With r2SCAN, we obtain for AgGa2 (P4/mmm) a V_zz(Ag) of -1.34 ×10²¹ V/m², a quadrupole asymmetry parameter for silver of 0.00, a V_zz(Ga) of -5.57 ×10²¹ V/m², a quadrupole asymmetry parameter for gallium of 0.00, a Ga NQCC (absolute value) of 23.0 MHz and a position of the highest-frequency peak in the gallium NQR spectrum of 11.5 MHz. With r2SCAN, we obtain for hexagonal YRh5 (P6/mmm) a V_zz(Y) of 7.34 ×10²¹ V/m² and a quadrupole asymmetry parameter for yttrium of 0.00.